1. Mg2CaF6 in P-31m, trigonal: r²SCAN formation energy -3.9 eV per atom
2. silicon disulfide (SiS2) in C2/c, monoclinic: r²SCAN formation energy -0.7 eV per atom; vs lab value: SiS2 (Ibam): formation enthalpy -250.6 kJ/mol (298 K)
3. CuNb4C3Sb in P3m1, trigonal: r²SCAN formation energy -0.4 eV per atom
4. NiIrSi2 in Pmn21: r²SCAN formation energy -0.6 eV per atom
5. ordered Ge0.375Si0.625 in Pmma, orthorhombic: r2SCAN+rVV10 formation energy 0.0 eV per atom
6. SnTiBa2O6 in Fm-3m, cubic: r²SCAN formation energy -2.9 eV per atom
7. Bi4Pb3Pd3 in Cmcm, orthorhombic: r²SCAN formation energy -0.2 eV per atom
8. Ta2NbCo3Si3 in Pnma: r²SCAN formation energy -0.7 eV per atom
9. ordered Li2MgGe0.5Si1.5Te2Se4 in P1, triclinic: r2SCANh formation energy -0.8 eV per atom
10. Co16Al15B in Fm-3m: r²SCAN formation energy -0.5 eV per atom
11. thorium nitride chloride (ThNCl) in R-3m, rhombohedral: r2SCAN+rVV10 formation energy -2.4 eV per atom
12. gadolinium pyrosilicate (Gd2Si2O7) in P41212, tetragonal: r²SCAN formation energy -3.4 eV per atom
13. Sb4Te7 in R-3m, rhombohedral: r2SCAN+D4 formation energy -0.1 eV per atom
14. Sn2AgRh5 in P4/mmm, tetragonal: r²SCAN formation energy -0.2 eV per atom
15. Ga3CoNb6 in Amm2, orthorhombic: r²SCAN formation energy -0.3 eV per atom
16. MgTa2N4 in P4122: HSEsol formation energy -1.2 eV per atom
17. Fe4Lu3TbSi8 in Pmm2, orthorhombic: r²SCAN formation energy -0.6 eV per atom
18. Au5Li3 in Cmmm, orthorhombic: r²SCAN formation energy -0.5 eV per atom
19. GdCsF4 in Pmma, orthorhombic: r²SCAN formation energy -3.9 eV per atom
20. Ru6Ti3ScSi2 in Immm, orthorhombic: r²SCAN formation energy -0.8 eV per atom
21. CuPtK in Imma, orthorhombic: r2SCAN+rVV10 formation energy 0.0 eV per atom
22. AuScW2N4 in R-3m: r²SCAN formation energy -0.8 eV per atom
23. Mn4Mg35GeO40 in Cm, monoclinic: r2SCAN+U formation energy -2.9 eV per atom
24. Ir12Zn12B in Cm: r²SCAN formation energy -0.2 eV per atom